Crystal, System, Method, Remark, Lower-bound estimate of the decadic logarithm of the uptake-rate ratio of oxidised Ru to SiO2 at 250 °C, Lower-bound estimate of the decadic logarithm of the uptake-rate ratio of oxidised Ru to SiO2 at 350 °C, log10(rox-Ru/r_SiO2) upper bound (250 °C), log10(rox-Ru/r_SiO2) upper bound (350 °C)
"disordered RuO2 layer on Ru(0001), with 3.8 OH per nm² (a model of ruthenium's native oxide) versus amorphous SiO2 with 4.1 OH per nm²", "initial uptake of HfCl4 after the inhibitor aniline (100 Pa; a full layer wherever it stays), precursor at 10 Pa", transition-state theory on optB88-vdW//r²SCAN+rVV10 (no better than guessing on published processes), "r2SCAN+rVV10 missed its lab check on sticking probabilities; first steps on ideal surfaces, not a film's selectivity; one patch of a glass that a learned potential made; the limits are for a further step that takes 1 s or no time; the slab has a lower form; this approach missed its lab check on selectivity; uptake on oxidised Ru is rough", -14.3, -14.1, -10.3, -9.5